{"compound": "MgSiN2", "space_group": "R3m", "system": "-1.5% biaxial strain in the (0001) plane", "method": "PET-OMat-S+D3(BJ) (machine-learned potential)", "E(ε) − E(0) [meV/atom]": 6.084, "average in-plane normal stress (+ tensile, − compressive) [GPa]": -6.186}
{"compound": "In₇N₂P₃As₂", "space_group": "Cm", "system": "under biaxial strain of -0.5% in the (010) plane", "method": "MACE-MPA-0+D3(BJ) (machine-learned potential)", "E(ε) − E(0) [meV/atom]": 0.463, "average in-plane normal stress (+ tensile, − compressive) [GPa]": -0.643}
{"compound": "zinc-blende CdS", "space_group": "F-43m", "system": "+2% uniaxial strain along [001], other dimensions held", "method": "PET-OMat-S (machine-learned potential)", "E(ε) − E(0) [meV/atom]": 2.235, "uniaxial stress σ (positive in tension) [GPa]": 1.332}
{"compound": "Mo2SSe3", "system": "sheet, +3% uniaxial strain along a shortest lattice vector, other dimensions held", "method": "MACE-MPA-0 (machine-learned potential)", "E(ε) − E(0) [meV/atom]": 8.919, "in-plane uniaxial stress (+ tensile, − compressive) [N/m]": 2.903}
{"compound": "CaBaF₂Cl₂", "space_group": "P4mm", "system": "uniaxial [001] strain of +1.6%", "method": "SevenNet-0 (machine-learned potential)", "E(ε) − E(0) [meV/atom]": 0.567, "uniaxial stress σ (positive in tension) [GPa]": 0.538}
{"compound": "AgYCs₂Cl₆", "space_group": "Fm3̄m", "system": "under biaxial strain of -2% in the (001) plane", "method": "PET-OMAD-S (machine-learned potential)", "E(ε) − E(0) [meV/atom]": 3.880, "average in-plane normal stress (+ tensile, − compressive) [GPa]": -1.119}
{"compound": "AlGa₃Sb₄", "space_group": "P3m1", "system": "shear strain of +1.5% between the [11̄00] and [112̄0] directions", "method": "PBE+D3(BJ)", "E(ε) − E(0) [meV/atom]": 0.636, "shear stress σ_s [GPa]": 0.456}
{"compound": "Pd₃CoSi₄", "space_group": "Pm", "system": "under biaxial strain of +1.2% in the (001) plane", "method": "PBE", "remark": "doubtful: it includes the strain energy of another functional's geometry", "E(ε) − E(0) [meV/atom]": -2.762}
{"compound": "MoW₃GeSi₇", "space_group": "Cm", "system": "+2.4% (001) biaxial strain, out-of-plane dimension fixed", "method": "PET-MAD-S 1.6 (machine-learned potential)", "E(ε) − E(0) [meV/atom]": 23.02, "average in-plane normal stress (+ tensile, − compressive) [GPa]": 10.76}
{"compound": "SnSrO₃", "space_group": "Imma", "system": "uniaxial [100] strain of +1.6%", "method": "PBE", "E(ε) − E(0) [meV/atom]": 2.085, "uniaxial stress σ (positive in tension) [GPa]": 3.219}
{"compound": "ZrSi₂O₆", "space_group": "C222", "system": "uniaxial [010] strain of -3%", "method": "PBEsol", "E(ε) − E(0) [meV/atom]": 3.401, "uniaxial stress σ (positive in tension) [GPa]": -1.926}
{"compound": "FeNi", "space_group": "R3̄m", "system": "under biaxial strain of +0.5% in the (0001) plane", "method": "PBEsol", "remark": "doubtful", "E(ε) − E(0) [meV/atom]": 0.563}